{"formula": "PbTc2O6", "sg": "R-3m, rhombohedral", "xc": "r²SCAN", "6s-projected electron count per Pb site in the occupied bands": 1.8, "band center ε_6s − EF of occupied Pb states [eV]": -7.05, "6p-projected electron count per Pb site in the occupied bands": 0.9, "band center ε_6p − EF of occupied Pb states [eV]": -4.34, "4d-projected electron count per Tc site in the occupied bands": 4.6, "band center ε_4d − EF of occupied Tc states [eV]": -4.56}
{"formula": "Ca2AgAu", "sg": "Pmc21, orthorhombic", "xc": "r²SCAN", "ħω_p (intraband, unscreened) [eV]": 4.17, "minimum principal-axis bare plasma energy ħω_p,min [eV]": 3.49, "first (lowest) plasmon energy [eV]": 8.39, "localized surface plasmon resonance quality factor −ε1/ε2 at 633 nm": 0.81, "solar absorptance of an opaque sample [%]": 32, "visible light transmittance of a 10 nm film [%]": 42}
{"formula": "MgTiPd4Zn2", "sg": "P4/mmm, tetragonal", "xc": "r²SCAN", "real part of the dielectric constant at a wavelength of 633 nm": 2.4, "Im(ε) at 633 nm": 22}
{"formula": "CoIn", "sg": "P6/mmm", "xc": "r²SCAN", "⟨V_Bader⟩(Co) [Å³]": 14.0, "⟨V_Bader⟩(In) [Å³]": 21.5}
{"formula": "Pb2SbI", "sg": "R-3m, rhombohedral", "xc": "r²SCAN+rVV10", "principal EFG component Vzz at the I site [×10²¹ V/m²]": 8.13, "ηQ(I)": 0.00, "magnitude of CQ(I) [MHz]": 135, "position of the highest-frequency peak in the iodine NQR spectrum [MHz]": 40.6}
{"formula": "Ca3TaO6", "sg": "R-3, rhombohedral", "xc": "r²SCAN", "mean Bader effective charge QB of Ca [e]": 1.59, "mean Bader effective charge QB of Ta [e]": 3.00, "mean Bader effective charge QB of O [e]": -1.30}
{"formula": "LaCeAl2O6", "sg": "R32, rhombohedral", "xc": "r²SCAN+U", "minimum aluminum–oxygen bond distance d_min [Å]": 1.90, "minimum cerium–oxygen bond distance d_min [Å]": 2.49, "minimum lanthanum–oxygen bond distance d_min [Å]": 2.51}
{"formula": "Li2PbThTe4", "sg": "P2/m", "xc": "HSE06", "calculated energy band gap [eV]": 1.2}
{"formula": "MgZrP2", "sg": "R-3m", "xc": "r²SCAN", "4d-projected electron count per Zr site in the occupied bands": 2.8, "3p-projected electron count per P site in the occupied bands": 4.3, "band center ε_3p − EF of occupied P states [eV]": -2.76}
{"formula": "Ca2Pd2Cu", "sg": "Immm, orthorhombic", "xc": "r²SCAN", "plasma energy ħω_p [eV]": 4.77, "root-mean-square Fermi velocity [×10⁵ m/s]": 7.60, "ρλ [×10⁻¹⁶ Ω m²]": 16.7, "minimum plasma frequency [eV]": 4.17, "plasma frequency along the direction where it is highest [eV]": 5.10, "resistivity scaling figure of merit ρλ for the best axis [×10⁻¹⁶ Ω m²]": 14.5}
{"formula": "MnGe2", "sg": "I4/mcm, tetragonal", "xc": "r²SCAN", "largest sphere-integrated spin magnetic moment [Bohr magnetons]": 2.69}
{"formula": "Ba3SrMg2Te2O12", "sg": "R3m, rhombohedral", "xc": "r²SCAN", "calculated energy band gap [eV]": 3.0}
{"formula": "NiGaF6", "sg": "R-3, rhombohedral", "xc": "r²SCAN+U", "energy above the convex hull [meV atom⁻¹]": 31, "ρ_calc [g/cm^3]": 4.42}
{"formula": "C12H9BrClN3O4", "sg": "P-1, triclinic", "xc": "r²SCAN+rVV10", "mean Bader effective charge QB of C [e]": 0.32, "mean Bader effective charge QB of H [e]": 0.26, "mean Bader effective charge QB of O [e]": -0.88, "mean Bader effective charge QB of N [e]": -0.78, "mean Bader effective charge QB of Br [e]": -0.03, "mean Bader effective charge QB of Cl [e]": -0.23}
{"formula": "MgRh2Sb", "sg": "I4/mmm", "xc": "r²SCAN", "color coordinate L*": 73, "CIELAB a*": 4, "b* (CIELAB color)": 0.00, "chroma (C*ab)": 4}
{"formula": "MgGe2Se3", "sg": "Immm, orthorhombic", "xc": "r²SCAN shifted to the HSE06 gap", "zero-frequency electronic refractive index": 4.48, "high-frequency dielectric constant": 20.0, "refractive index at a wavelength of 589 nm": 5.11, "long-wavelength refractive-index anisotropy": 1.034, "optical birefringence at 589 nm": 0.094, "photon energy hν at the 1 per micron onset of direct absorption [eV]": 1.08}
{"formula": "Ca3Cr3(PO4)4", "sg": "P-1", "xc": "r²SCAN+U", "shear elastic modulus [GPa]": 40.4, "E [GPa]": 103, "transverse contraction ratio": 0.28, "ρ_calc [g/cm^3]": 3.28, "B [GPa]": 75.7, "elastic anisotropy index Aᵁ": 0.65}
{"formula": "Ta5GaSi2", "sg": "I4/mcm", "xc": "r²SCAN", "bulk modulus [GPa]": 220}
{"formula": "BiOsSe", "sg": "P21/c, monoclinic", "xc": "r²SCAN", "⟨V_Bader⟩(Bi) [Å³]": 24.1, "⟨V_Bader⟩(Os) [Å³]": 19.0, "⟨V_Bader⟩(Se) [Å³]": 21.0}
{"formula": "HoRhZn", "sg": "Pnma, orthorhombic", "xc": "r²SCAN", "spectral position of the reflectivity minimum [nm]": 430, "reflectance at the dip [%]": 54}
{"formula": "Mg3PtAl3Ge2", "sg": "P-62m, hexagonal", "xc": "r²SCAN", "shear elastic modulus [GPa]": 49.3, "E [GPa]": 125, "transverse contraction ratio": 0.27, "ρ_calc [g/cm^3]": 5.21, "B [GPa]": 89.0, "elastic anisotropy index Aᵁ": 0.02}
{"formula": "C3H7N9O", "sg": "P21/c, monoclinic", "xc": "r²SCAN+rVV10", "density-of-states mass of conduction electrons [m0]": 8.9, "conduction-band effective DOS at 300 K [cm⁻³]": 6.6e+20, "energy separation to the next conduction band [eV]": 0.00, "hole effective mass [m0]": 8.6, "hole density-of-states effective mass [m0]": 12, "effective density of states in the valence band at 300 K [cm⁻³]": 1.1e+21}
{"formula": "ScMgCuAu", "sg": "F-43m, cubic", "xc": "r²SCAN", "atomic volume [A^3/atom]": 17}
{"formula": "Nb2NiTe5", "sg": "Cmcm, orthorhombic", "xc": "r²SCAN+rVV10", "interband imaginary permittivity ε″ at 0.5 eV": 15, "interband imaginary permittivity ε″ at 0.75 eV": 9.3, "interband imaginary permittivity ε″ at 1 eV": 19, "interband imaginary permittivity ε″ at 1.25 eV": 20, "interband imaginary permittivity ε″ at 1.5 eV": 18, "interband imaginary permittivity ε″ at 2 eV": 15}
{"formula": "BaPdAl9", "sg": "P63/mmc, hexagonal", "xc": "r²SCAN", "real part of the dielectric constant at a wavelength of 633 nm": -12, "Im(ε) at 633 nm": 35}
{"formula": "VNiGa", "sg": "I4mm, tetragonal", "xc": "r²SCAN", "plasma energy ħω_p [eV]": 3.45, "root-mean-square Fermi velocity [×10⁵ m/s]": 2.78, "ρλ [×10⁻¹⁶ Ω m²]": 13.5, "minimum plasma frequency [eV]": 3.40, "plasma frequency along the direction where it is highest [eV]": 3.47, "resistivity scaling figure of merit ρλ for the best axis [×10⁻¹⁶ Ω m²]": 11.8}
{"formula": "InCrWO6", "sg": "P-31c, trigonal", "xc": "r²SCAN+U", "energy above the convex hull [meV atom⁻¹]": 10, "ρ_calc [g/cm^3]": 7.25}
{"formula": "Cs2PbHgF6", "sg": "Fm-3m", "xc": "r²SCAN", "E_form [eV atom⁻¹]": -2.5}
{"formula": "Sr4CaMg2", "sg": "R-3m", "xc": "r²SCAN", "mean Bader effective charge QB of Sr [e]": 0.87, "mean Bader effective charge QB of Ca [e]": 1.05, "mean Bader effective charge QB of Mg [e]": -2.26}
{"formula": "RbSnClF2", "sg": "Cm", "xc": "r²SCAN+rVV10 shifted to the HSE06 gap", "refractive index along a* (λ = 589 nm)": 1.69, "refractive index nb at 589 nm": 1.71, "refractive index nc at 589 nm": 1.88}
{"formula": "RbNa(O2)2", "sg": "P-1, triclinic", "xc": "r²SCAN shifted to the HSE06 gap", "refractive index n at 42° from [100] (λ = 589 nm)": 1.66, "n (λ = 589 nm, E at 30° to c)": 1.73, "index of refraction at 589 nm along a principal axis tilted 46° from b": 2.15}
{"formula": "Cu2AsO5", "sg": "Cmcm, orthorhombic", "xc": "r²SCAN", "principal EFG component Vzz at the Cu site [×10²¹ V/m²]": -7.04, "ηQ(Cu)": 0.83, "magnitude of CQ(Cu) [MHz]": 37.5, "position of the highest-frequency peak in the copper NQR spectrum [MHz]": 20.8, "principal EFG component Vzz at the As site [×10²¹ V/m²]": 17.8, "ηQ(As)": 0.12}